DFT results

Ag5 Mg4 Zn1, film with its surfaces parallel to the (110) planes, ~9 Å thick, outermost Mg replaced by In / HSE06 / work function φ: 4.4 eV
FeBi2 (I4/mcm), (101) surface, 4.4 Å film / HSE06 / work function φ: 3.8 eV
In2 Zr1(001) surface (I4_1/amd, no. 141), 20.3 Å thick / HSE06 / work function φ: 3.8 eV
Mg1 Ni1 P1(100) surface (P4/nmm, no. 129), 7.5 Å thick / PBEsol / work function φ: 4.3 eV
As1 Cu1 Se1(100) surface (Pnma, no. 62), 17.4 Å thick / r2SCAN / work function φ: 4.4 eV
alpha-Sr2VO4 (I4/mmm), (100) surface, 9.4 Å film / PBEsol / work function φ: 2.4 eV
Al1 Sn2 Ti5(101) surface (I4/mcm, no. 140), 11.5 Å thick / r2SCAN / work function φ: 3.9 eV
Au4 Si1(110) surface (I-42m, no. 121), 12.0 Å thick / r2SCAN / work function φ: 4.5 eV
Pt3Ag2 (I4/mmm), (001) surface, 10.1 Å film / r2SCAN+SOC / work function φ: 4.4 eV
Pd1 Se6 W1 Zr1, two-dimensional structure / HSE03+SOC (remark: doubtful) / work function φ: 5.7 eV
Mo1 V2(110) surface (I4/mmm, no. 139), 12.8 Å thick / LDA / work function φ: 5.2 eV
Mn1 P1 Zr1(010) surface (Pnma, no. 62), 7.2 Å thick / r2SCAN (remark: doubtful) / work function φ: 4.0 eV